First-principles data

r2SCAN with semicore states gives a Zn atom (bonded to 4 O at 1.96 to 2.07 Å) in amorphous mixed oxide of indium, gallium and zinc in the atomic proportions 3:1:2 (defect-free quenched configuration #3) (remark: such values missed their lab check; a learned potential made the glass) a zinc-67 quadrupolar coupling C_Q of 19.9 MHz.
HSE06 on r2SCAN geometries predicts that a Zn atom (bonded to 4 O; to 5 O without the defect; 2.41 Å from the defect) at interstitial H (charge -1; as a hydroxyl; nearest metals Zn at 2.4 Å, Ga at 2.5 Å, Ga at 2.5 Å, In at 2.7 Å and Zn at 3.2 Å) in a-InGaZnO4 (remark: such values missed their lab check; a learned potential made the glass; metals trap two of the electrons, and in HSE06 such forms are almost never as stable as charge +1; includes a lasting rearrangement of the glass) has a zinc-67 quadrupolar coupling C_Q of 26.0 MHz.
LAK on r2SCAN geometries predicts that a Zn atom (bonded to 4 O at 1.96 to 2.00 Å) in amorphous gallium zinc oxide with an atomic Ga:Zn ratio of 1:5 (defect-free quenched configuration #2) (remark: such values missed their lab check; a learned potential made the glass) has a zinc-67 quadrupolar coupling C_Q of -15.9 MHz.
r2SCAN with semicore states gives a Zn atom (bonded to 5 O at 1.96 to 2.32 Å) in amorphous indium zinc oxide with an atomic In:Zn ratio of 1:2 (defect-free quenched configuration #1) (remark: such values missed their lab check; a learned potential made the glass) a zinc-67 quadrupolar coupling C_Q of -20.3 MHz.
HSE06 on r2SCAN geometries predicts that a Zn atom (bonded to 3 O at 1.81 to 1.92 Å) in amorphous gallium zinc oxide with an atomic Ga:Zn ratio of 1:2 (defect-free quenched configuration #1) (remark: such values missed their lab check; a learned potential made the glass) has a zinc-67 quadrupolar coupling C_Q of 55.4 MHz.
r²SCAN predicts that a Zn atom (bonded to 4 O; 3.11 Å from the defect) at interstitial H (charge +1; as a hydroxyl; nearest metals Zn at 2.4 Å, In at 2.8 Å, Zn at 2.8 Å, Zn at 2.8 Å and In at 2.9 Å) in amorphous indium zinc oxide with an atomic In:Zn ratio of 1:5 (remark: such values missed their lab check; a learned potential made the glass; includes a lasting rearrangement of the glass) has a zinc-67 quadrupolar coupling C_Q of 23.2 MHz and an asymmetry ηQ of the quadrupole coupling tensor of 0.38.
LAK on r2SCAN geometries predicts that a Zn atom (bonded to 4 O; 3.88 Å from the defect) at interstitial H (charge -1; as H on metal; nearest metals Zn at 1.6 Å, Ga at 1.8 Å, In at 3.0 Å, In at 3.2 Å and Zn at 3.3 Å) in amorphous mixed oxide of indium, gallium and zinc in the atomic proportions 2:1:1 (remark: such values missed their lab check; a learned potential made the glass; usually not the lowest form at this charge) has a zinc-67 quadrupolar coupling C_Q of -15.2 MHz.
r²SCAN predicts that a Zn atom (bonded to 4 O at 1.98 to 2.03 Å) in amorphous mixed oxide of indium, gallium and zinc in the atomic proportions 1:2:1 (defect-free quenched configuration #3) (remark: such values missed their lab check; a learned potential made the glass) has a zinc-67 quadrupolar coupling C_Q of 26.0 MHz and an asymmetry ηQ of the quadrupole coupling tensor of 0.35.